Simulation summary

We ran DFT-PBE on Ge(001) surface (hydrogen-terminated film, 13.0 Å thick) and found that its film thickness t between the outermost non-hydrogen atom centers is 11.40 angstrom and its smallest separation between two non-hydrogen atoms is 2.473 angstrom. When MoAsF in R3m is calculated with PBE+D3(BJ), the modulus of rigidity (Hill average) is 31.18 GPa, the E_VRH is 78.97 GPa, the elastic constant C11 is 196.5 GPa, the elastic constant C12 is 44.11 GPa and the elastic constant C13 is 21.24 GPa. We ran DFT-r2SCAN on a cobalt-on-iron substitution (Co_Fe) in FeLa2LiO6 in R-3, No. 148 (1 out of 4) and found that its highest spin moment of any atom is 2.539 μ_B. We ran HSE06@PBE on a two-dimensional structure of BiSbTe3 in P2/m, No. 10 (1-layer) and found that its ionization potential (IP) is 5.23 eV. We ran GFN1-xTB (tight binding) on a bismuth-on-germanium substitution (Bi_Ge) (site 1 of 5) in ordered Ge0.8Si0.2 in I-4m2, No. 119 (1 out of 40) and found that its calculated HOMO-LUMO gap is 0.000 eV. We ran DFT-PBEsol on tetragonal WSi2(101) surface in I4/mmm, No. 139 (8.9 Å thin film) and found that its average nearest-neighbour interatomic distance is 2.551 angstrom, its slab thickness d between the centres of the outermost atoms is 7.708 angstrom and its shortest interatomic contact is 2.532 angstrom. When thortveitite-type Cd2As2O7(110) surface (11.1 Å thin film) is calculated with PBE+D3, the E_surf is 0.56 J m-2. When a neutral scandium vacancy (V_Sc) in NbScS2Se2 in P3m1, No. 156 (periodic cell with 24 atoms) is calculated with DFT (LDA), the electronic density of states near the Fermi level (within about 0.4 eV) is 0.652 states/eV per atom. We ran DFT-PBEsol on a neutral Pb vacancy in PbSnSTe in R3m (28-atom cell) and found that its average outward movement of the atoms coordinating the defect site is 0.076 angstrom and its largest displacement of a host atom is 0.246 angstrom. We ran DFT (LDA) on a neutral silicon vacancy (V_Si) (site 3 of 4) in Ti3LaSi4 in Pm, No. 6 (periodic cell with 32 atoms) and found that its average outward movement of the atoms coordinating the defect site is 0.013 angstrom and its largest displacement of a host atom is 0.147 angstrom. Experimentally, NbN (phase not stated) has a formation enthalpy of -56.2 kcal/mol (298 K). When WC-type NbN is calculated with DFT-PBEsol, the E_f is -1.38 eV per atom. We ran DFT (LDA) on WMoGe2Si2 in P4mm and found that its electronic density of states near the Fermi level (within about 0.2 eV) is 0.163 states/eV per atom. When ordered Hf0.6Zr0.4C in Immm, No. 71 is calculated with SevenNet-l3i5 (machine-learned potential), the E_f is -0.94 eV per atom. We ran DFT-PBE on ZnZr2(100) surface in I4/mmm, No. 139 (8.2 Å thin film) and found that its E_vac − EF is 3.47 eV. When ordered Sn0.5Si0.5 in Imm2, No. 44 is calculated with DFT-r2SCAN, the volume is 28.6 Å³ per atom. We ran r²SCAN+D3(BJ) on a bismuth-on-selenium substitution (Bi_Se) (next to 3 W) in WTaS3Se in P3m1, No. 156 (1 out of 6) and found that its electronic density of states near the Fermi level (within about 0.4 eV) is 0.457 states/eV per atom.